First-principles data

We ran PET-OMat-S (machine-learned potential) on a neutral Pt-on-Ge antisite defect (5-fold site) in Pt2GdGe2 (No. 129) (30-atom supercell, referenced to the pure elements) and found that its formation energy E_f is 1.1 eV.
We ran MACE-MPA-0 (machine-learned potential) on a neutral vacant Rb site (7-fold site) in glaserite-type LuRb3P2O8 (42-atom supercell, referenced to the pure elements) and found that its formation energy E_f is 2.5 eV.
We ran DFT-r2SCAN on a neutral vacant Ir site in Pt2IrTi (No. 123) (32-atom supercell, referenced to the pure elements) and found that its formation energy E_f is 1.6 eV.
When a neutral vacant Ir site in IrCr2 (No. 227) (iridium-rich, 24 atoms/cell) is calculated with DFT-HSE06 (remark: doubtful: it includes the strain energy of another functional's geometry), the formation energy E_f is 4.6 eV.
When a neutral vacant Au site in CuAuMg4 (No. 97) (48-atom supercell, referenced to the pure elements) is calculated with r2SCAN+SOC (remark: doubtful: it includes the strain energy of another functional's geometry), the formation energy E_f is 2.2 eV.
We ran DFT-HSE06 on a neutral Au interstitial in LaAu9Zn3 (P-1) (26-atom cell, from the pure elements) (remark: doubtful: it includes the strain energy of another functional's geometry) and found that its formation energy E_f is 1.7 eV.
When a neutral S-on-Se antisite defect in Zn3S2Se (No. 119) (30-atom supercell, referenced to the pure elements) is calculated with DFT-HSE06, the formation energy E_f is -0.2 eV.
When a neutral Sb-on-Rh antisite defect (site 2 of 2) in Rh2Sb (No. 62) (rhodium-rich, 24 atoms/cell) is calculated with DFT (LDA) (remark: doubtful: it includes the strain energy of another functional's geometry), the formation energy E_f is 3.2 eV.
When a neutral Cu vacancy (site 1 of 3) in La4Cu3Bi8 (P-4m2) (30-atom cell, from the pure elements) is calculated with DFT-PBEsol, the formation energy E_f is 0.0 eV.
We ran rVV10 on the neutral Ga self-interstitial in ordered In0.75Ga0.25Te0.25Se0.75 (No. 31) (32-atom supercell, referenced to the pure elements) (remark: doubtful) and found that its formation energy E_f is 0.7 eV.
We ran DFT-PBEsol on the neutral N self-interstitial in Ga2CaSiN4 (No. 121) (32-atom supercell, referenced to the pure elements) and found that its formation energy E_f is 3.5 eV.
We ran vdW-DF3-opt1 on a neutral Ag-on-Ir antisite defect in Zn5Ag2Ir (No. 12) (32-atom supercell, referenced to the pure elements) (remark: doubtful: it includes the strain energy of another functional's geometry) and found that its formation energy E_f is 0.8 eV.
When a neutral Ge vacancy in SrRh6Ge3Si (P-6m2) (33-atom cell, from the pure elements) is calculated with DFT-HSE06 (remark: doubtful: it includes the strain energy of another functional's geometry), the formation energy E_f is 3.9 eV.
We ran OFR2 on a neutral vacant Sc site in ScCaSb (No. 129) (24-atom supercell, referenced to the pure elements) (remark: doubtful: it includes the strain energy of another functional's geometry) and found that its formation energy E_f is 1.1 eV.
When a neutral Zr-on-Fe antisite in Zr2Fe3Rh (P63/mmc) (36-atom cell, from the pure elements) is calculated with DFT-PBEsol (remark: doubtful), the formation energy E_f is 1.1 eV.
When the neutral Sr self-interstitial in ordered Ba0.5Sr0.125Ca0.375 (No. 123) (32-atom supercell, referenced to the pure elements) is calculated with DFT-HSE06 (remark: doubtful: it includes the strain energy of another functional's geometry), the formation energy E_f is 1.4 eV.